revPBE gives a (110)-oriented film of LaCu2In (about 7 Å thick, with Sc for the outermost In) a density of states within about 0.2 eV of the Fermi level of 1.075 states/eV per atom.

DFT (PBEsol) predicts that the (1 1 0) surface plane of CuAu-type NaBi (7.2 Å film) has a mean distance to the nearest neighbour of 3.361 Å, a distance between the film's outermost nuclei of 5.496 Å and a shortest distance between two atoms of 3.319 Å.

HSE06@PBE gives the (1 1 0) surface plane of B2 CsI (9.9 Å film) a calculated smallest direct gap of 4.153 eV. In the lab, bulk CsI (Pm-3m) shows a band gap of 6.2 eV.

r²SCAN+D3(BJ) gives PI3 in R-3 a shear modulus (Hill average) of 5.55 GPa, a Young's modulus (Hill average) of 13.47 GPa, an elastic constant C11 of 18.92 GPa, an elastic constant C12 of 4.61 GPa, an elastic constant C13 of 3.35 GPa and an elastic constant C33 of 12.21 GPa.

DFT (PBE) gives ScInO3 in Pna21 (remark: doubtful) a hole mass (harmonic mean over directions) of 2.108 m_e.

DFT (PBEsol) gives the (1 0 0) surface plane of BiTaTe4 in Pmn21 (7.7 Å film) a surface energy of 0.29 J/m².

DFT (PBEsol) gives a neutral Zr vacancy in Ba2ZrTiO6 in Fm-3m (40-atom cell, from the pure elements) (remark: doubtful: it includes the strain energy of another functional's geometry) a formation energy of 15.65 eV.

HSE06@PBE predicts that the (11-20) surface of Ga2PAs in P3m1 (5.9 Å film) has an electron affinity of 4.33 eV.

DFT-LDA gives CoNi2Si6 in Immm a density of states within about 0.2 eV of the Fermi level of 0.137 states/eV per atom.

DFT (PBE) gives SnNbVS6 in Cm (remark: doubtful: it includes the strain energy of another functional's geometry) a formation energy of -0.66 eV per atom.

DFT (PBEsol) predicts that neutral Cd on the Zn site in MgCdZnO3 in P3m1 (24-atom cell, from the pure elements) has a formation energy of 1.06 eV.

DFT (PBE) predicts that Zr4PtPd3Ge4 in Pm has a mean distance from Ge to its 9 nearest neighbours of 2.726 Å.

PET-OMAD-S (machine-learned potential) predicts that the (110) surface of Cs2LiCl3 in Cmcm (12.6 Å film) has a surface energy of 0.21 J/m².

DFT (PBE) gives CaMg2Bi2 in P-3m1 a formation energy of -0.55 eV per atom.

PET-MAD-S 1.6+D3(BJ) (machine-learned potential) predicts that substitutional As on the Sb site in trigonal SbI3 (1 in 8) has a substitution energy of 0.72 eV.

DFT (PBE) predicts that InAlO3 in C2/m has a volume of 11.3 Å³ per atom.